## tetragonal zirconium trialuminide (Al<sub>3</sub>Zr) [I4/mmm, No. 139], freestanding 1.15-nm-diameter nanowire oriented along the [100] direction, D0₂₃ structure, repeat unit Al<sub>18</sub>Zr<sub>6</sub> (24 atoms)
r2SCAN results
fraction of bulk bonds broken in the ideal cut (bond cutoff 3.4 Å): 26 %
proportion of under-coordinated atoms in the unrelaxed, as-cut geometry: 75 %